LAK on r2SCAN geometries gives an O atom (bonded to 2 In, 1 Ga and 1 Zn; 2.90 Å from the defect) at interstitial H (charge -1; as a hydroxyl; nearest metals Ga at 2.4 Å, In at 2.5 Å, Ga at 2.5 Å, Zn at 2.6 Å and Zn at 2.6 Å) in amorphous In-Ga-Zn-O (In:Ga:Zn = 5:1:6) (remark: such values missed their lab check; a learned potential made the glass; it may ionize in a larger cell; metals trap two of the electrons, and in HSE06 such forms are almost never as stable as charge +1; includes a lasting rearrangement of the glass) an oxygen-17 quadrupolar coupling C_Q of -1.59 MHz.
r²SCAN predicts that a Ga atom (bonded to 4 O; to 5 O without the defect; 3.85 Å from the defect) at an O vacancy (charge +2; the missing O was bonded to 2 Ga and 2 Zn; nearest metals Ga at 2.0 Å, Zn at 2.4 Å, Ga at 2.8 Å, Zn at 2.9 Å and Zn at 3.3 Å) in amorphous In-Ga-Zn-O (In:Ga:Zn = 1:4:1) (remark: such values missed their lab check; a learned potential made the glass) has a ⁷¹Ga QCC (C_Q) of 18.5 MHz and an electric-field-gradient (EFG) asymmetry η of 0.59.
LDA on r2SCAN+rVV10 geometries predicts that a substrate-free ZrO2 film 6 cation layers thick, cut parallel to the (110) plane of the tetragonal P42/nmc crystal (reference cell for hkl: 3.6 × 3.6 × 5.2 Å, adsorbate loading per face: 2 HCl per 26 Å²) (remark: not checked against measurements; the bare film is only metastable; it may have no barrier to the lower form; only metastable) has an integral adsorption energy per HCl, starting from the uncovered film (negative for exothermic uptake) of -1.994 eV.
TASK on r2SCAN geometries gives N-doped GaSb (F-43m, 5.5×10²⁰ cm⁻³, 3.12% of Sb sites substituted) (neutral dopants in a periodic supercell, lattice constants fixed at the undoped r2SCAN+rVV10 values, without SOC) (remark: not checked against measurements) a number of delocalized host-band carriers per dopant atom of 0.00.
r²SCAN gives the Hf(Al)–C(N) pair in wurtzite aluminum nitride (P63mc, hexagonal) (net charge 0 e) (remark: such values missed their lab check) an initial-state N 1s core-level binding-energy shift relative to the perfect crystal, averaged over 3 atoms 2.5 Å from the defect center of 0.14 eV, a mean initial-state N 1s binding energy shift from the pristine crystal for 3 atoms at 3.9 Å from the defect centre, 3rd highest in value of 3 inequivalent sets there of -0.18 eV, an initial-state ΔEB(N 1s) w.r.t. perfect crystal (one atom at r = 3.9 Å from defect center, 2nd highest value of 3 site types at this r) of 0.18 eV and an initial-state ΔEB(N 1s), defective minus perfect crystal, for a single atom 3.9 Å from the defect centre (highest signed value of 3 site types there) of 0.48 eV.
rev-vdW-DF2 gives cyclo[C(CH2CH3)CH2CH2CH2CH](ads) on NiAl(100), Al-terminated (remark: this method missed its lab check) a ΔE_ads (negative for stable adsorption) of -1.71 eV and a reaction energy of formation from gaseous CH4 and gaseous H2 of 4.17 eV.
PBEsol on HSE06 geometries predicts that the point defect Ag(Si) in zinc blende SiGe (an ordered alloy, charge +1, spin 1, about Cs symmetry, nucleus: Ag with 4 Ge at 2.52 to 2.58 Å, part of the defect, 2.52 Å from the atom with the most spin) has a spin density integrated over the atom's Voronoi cell of 0.229 electrons.
TASK on r2SCAN geometries gives cubic ZnS (F-43m) with Ga on 3.12% of the Zn sites (8.0×10²⁰ cm⁻³) (periodic array of neutral dopants, at the undoped r2SCAN lattice, no spin-orbit coupling) (remark: not checked against measurements) a total magnetic moment per dopant of 1 μB, an atom-resolved magnetic moment M(Ga) of 0.39 μB and a magnetic moment on the neighbours of Ga of 0.34 μB.
r²SCAN predicts that vacancy-mediated Pt diffusion in niobium nitride (P-6m2, hexagonal) (substitutional on the N site, paired with V_N) (remark: this method missed its lab check) has an activation energy of diffusion at a fixed vacancy concentration of 3.01 eV.
RPBE//rev-vdW-DF2 gives MoBr4 adsorbed on Mo(110) with an O precoverage of 10.7 nm⁻² (slab area 1.12 × 10⁻¹⁴ cm² per cell) (remark: the same calculation in rev-vdW-DF2 missed its lab check on clean surfaces; a bond is so stretched that an adsorbate may be little more than its pieces; the layer rearranges into a higher form than its reference, and a lower one may exist; it may split as it lands; the layer has a lower arrangement that the search missed) a ΔE_ads (negative for stable adsorption) of -0.48 eV.
ωB97M-V//ωB97X-D3(BJ) predicts that the gas-phase dissociative ionization e⁻ + SnF(hmds) → Sn(hmds)⁺ + F + 2 e⁻ (hmds: bis(trimethylsilyl)amido) (remark: not checked against measurements) has a thermodynamic threshold energy at 0 K of 11.00 eV.
r²SCAN gives polar orthorhombic ZrO2 with Ce substituting for 12.5% of the cations (epitaxially strained to the (111) plane of the polar phase at +2% biaxial strain, in its own lowest-energy orientation, single Zr28Ce4O64 SQS) (remark: not checked against measurements) a shortest lattice parameter of the pseudocubic cell of 5.167 Å, a bpc (apc ≤ bpc ≤ cpc) of 5.188 Å and a largest of the three pseudocubic cell lengths of 5.369 Å.
GGA-PBEsol predicts that adsorbed atomic F on the (110) surface of tungsten (Im-3m, cubic) (unreconstructed vicinal (5 4 -1) surface, steps along [1-11], terrace width 11.6 Å, one F per 8.2 Å of step length, F at a mid-terrace site coordinated to 2 terrace W) (remark: converged only to about 0.04 eV) has a work function change relative to the clean surface of 0.03 eV.
r²SCAN predicts that a free-standing 0.43 nm diameter [001] nanowire of titanium disilicide (Fddd, orthorhombic) (a shortest and c longest, Ti3Si6 per period, 9 atoms in total) (remark: partly reconstructed from the ideal cut; magnetic here, unlike the bulk, perhaps spuriously; another spin state competes) has an electronic DOS per atom at the Fermi energy (smearing applied, Fermi energy in the bandgap) of 0.0098 states/(eV atom).
r2SCAN with HSE06 band edges gives interstitial Ar in zinc-blende CdS (F-43m) (remark: a lower state may be missing) an only stable charge state q of 0.00 e.
PBEsol on r2SCAN geometries predicts that Si on Ru's site in RuTi (Pm-3m) (remark: not checked against measurements) has a defect formation energy of dissolved Si, chemical potentials fixed by bulk Si and bulk Ru of 0.66 eV.
RPBE//rev-vdW-DF2 gives the reaction 3/2 ScCp2Cl(g) → Sc(s) + 1/2 ScCl3(g) + 15/2 C2H2(g) (remark: this method missed its lab check, putting depositions too far uphill) an electronic contribution to the reaction energy of 18.10 eV, a reaction free energy at 200 °C with each gas at 1 bar of 12.06 eV, a reaction free energy at 300 °C with each gas at 1 bar of 10.95 eV and a reaction free energy at 400 °C with each gas at 1 bar of 9.83 eV.
r2SCAN+rVV10 gives the band of the antisymmetric Si-O stretch of O bonded to C and Si (mixed with the skeletal bend at Si bonded to C and three O; O-C stretch of CH3 bonded to O; one mode per cell) at the reacting site after the step O-H* + Si(nPr)(OMe)3 → O-Si(nPr)(OMe)2* + MeOH on amorphous SiO2 with 4.1 OH/nm² (computational cell 1.5 nm² in area) (remark: such values missed their lab check in r2SCAN+rVV10; one small patch, and a learned potential made the glass; the product may have lower forms) a harmonic normal-mode frequency of 833 cm⁻¹.
HSE06 gives an O vacancy near the interface of Al2O3/SiO2 on Si(001) (2.2 Å into the amorphous SiO2 from interface 3, the second interface of SiO2 with Al2O3, at a site bonded to 1 Al + 1 Si) (remark: one site in one model; this method missed its lab check) an a_iso (29Si, atom with the most spin, q = +1) of -1053.7 MHz.
PBEsol on rescaled r2SCAN geometries gives an additional O atom in a-Ti35Al15N50 (in one cell, at the most stable site, with nearby atoms Al 1.76, Ti 1.93, Al 2.00 Å away, without zero-point energy) (remark: not checked against measurements; a most stable site has a host atom moved to another place, and a lower one may have been missed; a learned potential made the glass) an E_sol (most stable site, per atom, vs. triplet O2 gas) of -5.15 eV.
r²SCAN predicts that a Zn atom (bonded to 3 O; 3.54 Å from the defect) at an O vacancy (charge 0; the missing O was bonded to 2 In and 2 Zn; nearest metals Zn at 1.5 Å, In at 1.9 Å, In at 2.3 Å, Zn at 2.3 Å and Zn at 3.5 Å) in amorphous In-Ga-Zn oxide (In:Ga:Zn = 3:1:1) (remark: not checked against measurements; a learned potential made the glass; it may ionize in a larger cell; with the core hole its sign may differ) has an initial-state contribution to the Zn 1s binding energy shift from the average over Zn atoms in the defect-free film of 0.87 eV and a ΔEB(Zn 1s, initial state) with respect to the same site in the defect-free cell of 0.05 eV.
TASK on r2SCAN geometries gives GaP (F-43m) with Cd on 3.12% of the Ga sites (7.7×10²⁰ cm⁻³) (periodic array of neutral dopants, at the undoped r2SCAN lattice, no spin-orbit coupling) (remark: not checked against measurements) a VBM position above EF of 0.207 eV and an EC − EF of 2.502 eV.
optB88-vdW//rev-vdW-DF2 gives Ru(EtCp)2 adsorbed on Al-terminated RuAl(100) precovered with 2.5 CH3 per nm² (slab area 1.61 × 10⁻¹⁴ cm² per cell) (remark: the same calculation in rev-vdW-DF2 missed its lab check on clean surfaces) a ΔE_ads (negative for stable adsorption) of -1.24 eV and an adsorption energy penalty vs. the clean surface (positive = weaker binding) of -0.36 eV.
optB88-vdW//rev-vdW-DF2 gives CH3OH* dissociation to CH3O* + H* on CO/Ru(0001) with 9.8 CO species/nm² (slab area 1.02 × 10⁻¹⁴ cm² per cell) (remark: the same calculation in rev-vdW-DF2 missed its lab check on clean surfaces' barriers; the barrier may be too high, as the path starts above the reactants' lowest state) an ETS − EIS, with the adsorbed reactant as initial state of 1.14 eV, an activation energy of the reverse reaction from the separately adsorbed products of 1.52 eV and an ETS(covered) − ETS(clean), both relative to the gas phase of 0.03 eV.